At the r2SCAN meta-GGA level, CaHfTiIr2 in I-4m2 shows a mean Bader effective charge Q_B of Ca of 1.42 e, a mean Bader effective charge Q_B of Hf of 1.48 e, a mean Bader effective charge Q_B of Ti of 1.37 e and a mean Bader effective charge Q_B of Ir of -2.13 e.

At the r2SCAN meta-GGA level, Fe1 Ni3 Zr2 in R3̄m shows a bare intraband plasma frequency ħω_p of 3.27 eV, a smallest principal value of unscreened ħω_p of 3.21 eV, a lowest bulk plasmon energy of 15.84 eV, a −ε_1/ε_2 at 633 nm of 0.10, a fraction of incident sunlight absorbed by an opaque specimen of 37 % and a T_vis of a 10 nm film of 18 %.

According to r2SCAN meta-GGA, LiAuBr2 in R-3m has a band gap E_g neglecting spin-orbit coupling (r2SCAN) of 2.80 eV.

At the r2SCAN meta-GGA level, CeZrGe2O8 in I-4m2 shows a Ce 5d orbital occupancy per atom of 1.4, a VBM-referenced center of mass of the occupied Ce 5d partial DOS of -2.84 eV, a Ce 4f orbital occupancy per atom of 0.8, a VBM-referenced center of mass of the occupied Ce 4f partial DOS of -1.36 eV, a Zr 4d orbital occupancy per atom of 1.7 and a VBM-referenced center of mass of the occupied Zr 4d partial DOS of -2.98 eV.

According to HSE06 hybrid DFT, Cs4 La3 Pa1 Se8 in R3̄m has a calculated band-gap energy of 0.00 eV.

According to r2SCAN+U, Tl2UCl6 in P21/c has a net magnetic moment μ of 0.22 μB/atom.

At the r2SCAN meta-GGA level, Sr8Pt2Au in C2/m shows a mean Bader effective charge Q_B of Sr of 0.97 e, a mean Bader effective charge Q_B of Pt of -2.66 e and a mean Bader effective charge Q_B of Au of -2.41 e.

At the r2SCAN meta-GGA level, Ir1 La1 O6 Pd1 in P3̄1c shows a largest sphere-integrated spin magnetisation of 0.79 μ_B.

According to r2SCAN meta-GGA, B1 Fe2 La1 Si1 in I4mm has a Si 3p orbital occupancy per atom of 2.9, a Si 3p-band center vs. E_F (occupied states) of -3.02 eV, a B 2p orbital occupancy per atom of 2.6 and a B 2p-band center vs. E_F (occupied states) of -3.10 eV.

According to r2SCAN meta-GGA, Co1 Cu2 Pd9 in P4/mmm has an electronic DOS at the Fermi energy of 0.91 per eV per atom.

At the r2SCAN+rVV10 level, Cl1 Cu1 P4 Se3 in P2₁/c shows a first-order pressure coefficient of the electronic gap of -30.8 meV/GPa, a calculated V(dE_g/dV) of 0.50 eV, a calculated slope of the minimum direct gap vs. ln(V/V_0) of 0.51 eV and a bulk modulus of 16.3 GPa.

At the r2SCAN meta-GGA level, Rh1 V1 Zn1 in P4/nmm shows an interband contribution to ε_2 at 3 eV of 26 and an interband contribution to ε_2 at 5 eV of 10.

According to r2SCAN meta-GGA, F1 Hf1 N1 in R3̄m has a calculated E_g (direct) of 2.85 eV and a bandgap calculated with spin–orbit coupling (SOC) of 2.84 eV.

At the r2SCAN+U level, Cl6 Ga1 In2 Np1 in R3 shows an energy above the ground-state hull of 100 meV atom⁻¹ and a theoretical density of 3.80 g/cm³.

At the r2SCAN+rVV10 level, C16H20S2 in C2221 shows a density of states effective mass for electrons of 3.2 m_0, a conduction band effective density of states N_c at 300 K of 1.4e+20 per cm³, a splitting between the lowest and second-lowest conduction bands of 0.00 eV, a hole effective mass m_p* of 9.3 m_0, a density of states effective mass of holes of 8.8 m_0 and a VB effective density of states at 300 K of 6.5e+20 per cm³.

According to r2SCAN+U, Cu1 Mn1 O4 V1 in Cmcm has an absolute value of eQV_zz/h at the manganese nucleus of 4.53 MHz, a highest Mn NQR frequency of 1.36 MHz, an electric field gradient (EFG) V_zz at vanadium nuclei of 0.42 ×10²¹ V/m², an EFG asymmetry parameter η at the V site of 0.91, an absolute value of eQV_zz/h at the vanadium nucleus of 0.524 MHz and a highest V NQR frequency of 0.102 MHz.

At the r2SCAN meta-GGA level, Cu6 Pd3 Pt1 in P2₁/m shows a DOS at the Fermi level (SOC included) of 0.25 per eV per atom.

At the r2SCAN meta-GGA level, H1 Hf1 In1 in P6̄m2 shows a DOS at the Fermi level (SOC included) of 0.27 per eV per atom.

According to r2SCAN meta-GGA, Tb(HCO2)3 in R3m has a K/μ of 2.43, a longitudinal speed of sound of 6.04 km s⁻¹, a transverse speed of sound of 3.11 km s⁻¹, an average elastic wave velocity v_m of 3.49 km s⁻¹, a Debye temperature of 490 K and a minimum lattice contribution to the thermal conductivity of 1.5 W/m-K.

At the r2SCAN+rVV10 level, RbTl2HgBr5 in I4/mcm shows a shortest Hg–Br distance of 2.63 Å, a shortest Tl–Br distance of 3.22 Å and a shortest Rb–Br distance of 3.58 Å.

According to r2SCAN+U, Ni4 O6 Zn1 in Cmcm has a mean Bader effective charge Q_B of Zn of 1.39 e, a mean Bader effective charge Q_B of Ni of 1.37 e and a mean Bader effective charge Q_B of O of -1.15 e.

At the r2SCAN meta-GGA level, Nb6 Ta1 Ti1 in Amm2 shows a slope of ln(magnetic moment) vs. ln(volume) of 12.4 and a bulk modulus of 168 GPa.

According to r2SCAN+U, Cl8 K1 Np2 Rb1 in P1̄ has a net magnetic moment μ of 0.67 μB/atom.

At the r2SCAN meta-GGA level, Al5 Ge8 Yb7 in C2/m shows an Yb-5d N(E_F) per eV per Yb atom of 0.17, an Yb-4f N(E_F) per eV per Yb atom of 1.13, an Al-3p N(E_F) per eV per Al atom of 0.072, a Ge-4s N(E_F) per eV per Ge atom of 0.007 and a Ge-4p N(E_F) per eV per Ge atom of 0.14.